First-principles data

With DFT (r2SCAN), we obtain for Rh$_7$Ga$_3$ (space group C2/m) a calculated band gap of 0.00 eV. Calculations on HgInIBr$_4$ (space group C2/m) with r2SCAN+rVV10 yield an indium electric field gradient (V$_{zz}$) of -13.5 ×10²¹ V/m², an In-site field-gradient asymmetry parameter of 0.64, a modulus of the indium nuclear quadrupole coupling e²Qq/h of 252 MHz, a frequency of the uppermost In NQR line of 40.6 MHz, an iodine electric field gradient (V$_{zz}$) of 60.3 ×10²¹ V/m² and an I-site field-gradient asymmetry parameter of 0.88. Calculations on C$_{14}$H$_8$Br$_2$S$_2$ (space group C2/c) with r2SCAN+rVV10 yield a hole eff. mass (c direction) of 1.6 mₑ, an effective hole mass parallel to b of 4.1 mₑ and a hole effective mass along a* of 7.5 mₑ. Calculations on HfPd (space group Cmcm) with DFT (r2SCAN) yield a CIELAB lightness L* of 78, a CIELAB a* (+ red, − green) of -1, a CIELAB b* of 8 and a chroma (C*$_{ab}$) of 8. Calculations on ScHf$_2$Fe$_9$ (space group R$\bar{3}$m) with DFT (r2SCAN) (remark: metallic, and in good metals electrons carry most of the heat) yield a Pugh ratio (K/G) of 1.81, a speed of sound (longitudinal) of 5.43 km s⁻¹, a S-wave velocity V$_S$ of 3.06 km s⁻¹, an average sound velocity of 3.41 km s⁻¹, a Debye temperature of 420 K and a κ$_{min}$ of 1.1 W/m·K. Calculations on GdDyH$_2$Br$_4$ (space group P$\bar{6}$m2) with r2SCAN+rVV10 yield an n-type DOS effective mass of 26 mₑ, an effective density of states at the conduction band edge at room temperature of 3.4e+21 per cm³, a CB1–CB2 separation within the CBM spin channel of 0.00 eV, an effective mass (holes) of 1.4 mₑ, a hole DOS effective mass of 1.7 mₑ and an effective DOS N$_v$ (T = 300 K) of 5.8e+19 per cm³. Calculations on Ba2MgPd3As4 (space group P-4m2) with DFT (r2SCAN) yield an As 4p PDOS per atom integrated over occupied states of 4.1 and a centre of gravity of the occupied As 4p states with respect to the Fermi energy of -3.00 eV. With DFT (r2SCAN), we obtain for Sc4Ni2RuGa (space group R-3m) a nickel electric field gradient (V$_{zz}$) of -0.77 ×10²¹ V/m², a Ni-site field-gradient asymmetry parameter of 0.00, a modulus of the nickel nuclear quadrupole coupling e²Qq/h of 3.01 MHz, a frequency of the uppermost Ni NQR line of 1.50 MHz, a ruthenium electric field gradient (V$_{zz}$) of 1.38 ×10²¹ V/m² and a Ru-site field-gradient asymmetry parameter of 0.00.